Simulation summary

## Ag1 Sc1 Sn1 in P-62m
DFT (LDA) results
density of states within about 0.4 eV of the Fermi level: 0.328 states/eV per atom

## ordered Hf0.5Ti0.5W2 in F-43m, substitutional Nb impurity at the W site (NbW), 6.25% Nb
DFT-PBE results
density of states within about 0.4 eV of the Fermi level: 0.522 states/eV per atom